Crystal & Functional & Remark & Result \\
\hline
SiBN:H glass (20 at.% Si, 15 at.% B, 30 at.% N and 35 at.% H, 1.552 g/cc) & DFT-r2SCAN & a learned potential made the glass & static relative permittivity 4.06 \\
Si$_{3}$N$_{2}$OH$_{4}$ glass (2.102 g/cc) & r2SCAN with HSE06's shift & a learned potential made the glass; this method failed a lab check: refractive index & RI at 633 nm 1.819 \\
amorphous Si54Al46 oxide & DFT-r2SCAN & a learned potential made the glass & static relative permittivity 5.62 \\
amorphous Al62Ti26Sr12 oxide & DFT-r2SCAN & a learned potential made the glass & static relative permittivity 13.4 \\
Ta–Pb–Ti–O glass (16.9 at.% Ta, 10.2 at.% Pb, 6.8 at.% Ti and 66.1 at.% O) & r2SCAN with HSE06's shift & a learned potential made the glass & calculated optical band gap E$_{g}$ from the Tauc plot 3.89 eV \\
GeTeSe glass (atomic ratio Ge:Te:Se = 11:49:40) & DFT-r2SCAN & a learned potential made the glass & static relative permittivity 19.4 \\
Ti–Bi–Nb–O glass (27.7 at.% Ti, 4.4 at.% Bi, 1.7 at.% Nb and 66.2 at.% O) & DFT-r2SCAN & a learned potential made the glass & static relative permittivity 33.5 \\
amorphous La50Zr31Hf19 oxynitride with 5% N & r2SCAN+rVV10 & a learned potential made the glass & material density 6.558 g/cc; E-modulus 95.1 GPa; average coordination number of the cations 6.50; average nearest-neighbor bond length 2.316 angstrom; per-atom formation energy -3.61 eV/atom \\
GeSb$_{4}$Se$_{5}$ glass & DFT-r2SCAN & a learned potential made the glass & static relative permittivity 22.3 \\
amorphous As50Sb12Sn8Te30 & r2SCAN with HSE06's shift & a learned potential made the glass; this method failed a lab check: Tauc gap, between like materials & calculated optical band gap E$_{g}$ from the Tauc plot 0.489 eV \\
Si–B–Y–O–N glass (30.5 at.% Si, 5.5 at.% B, 3.6 at.% Y, 32 at.% O and 28.4 at.% N) & r2SCAN+rVV10 & a learned potential made the glass & material density 2.928 g/cc; E-modulus 140 GPa; average coordination number of the cations 4.02; average nearest-neighbor bond length 1.745 angstrom; per-atom formation energy -2.02 eV/atom \\
non-crystalline Ca$_{7}$Ti$_{2}$Y & DFT-r2SCAN & a learned potential made the glass & material density 2.080 g/cc; average coordination number 12.1; average nearest-neighbor bond length 3.710 angstrom; per-atom formation energy 0.201 eV/atom \\